Ta4N5 (space group I4/m), interstitial Sn; DFT (r2SCAN); Sn Bader charge 2.16 e; local magnetic moment on Sn 0 Bohr magnetons; defect relaxation volume 15.7 Å^3; shortest tin-nitrogen distance 2.03 Å
amorphous InGaZnO4 with 6.9 OH per nm², Sn atom (in C2H7OSn; bonded to O and 2 C, and to O of the surface) of the adsorbed product of the step O-SnMe3* + H2O → O-SnMe2(OH)* + CH4 (earlier: SnMe4 binds at O-H and loses Me as CH4), coverage 0.86 per nm²; r2SCAN on r2SCAN+rVV10 geometries (remark: one small patch, and a learned potential made the glass; the surface is metastable, as it has a lower form; the product may have lower forms); initial-state Bader charge of Sn (no core hole) 1.92 e; final-state Bader charge of Sn, including the core-hole charge 2.12 e; Bader electrons gained by the adsorbate upon core-hole creation (overestimates the charge transfer) 0.23
titanium diboride (space group P6/mmm), Sn_B center; DFT (r2SCAN); Sn Bader charge -0.46 e; local magnetic moment on Sn 0 Bohr magnetons; defect relaxation volume 20.2 Å^3; shortest tin-boron distance 2.04 Å; shortest tin-titanium distance 2.53 Å
ScAl (space group Pm-3m), Sn_Sc center; DFT (r2SCAN); Sn Bader charge -0.88 e; local magnetic moment on Sn 0 Bohr magnetons; defect relaxation volume 3.1 Å^3; shortest tin-aluminum distance 3.02 Å; shortest tin-scandium distance 3.22 Å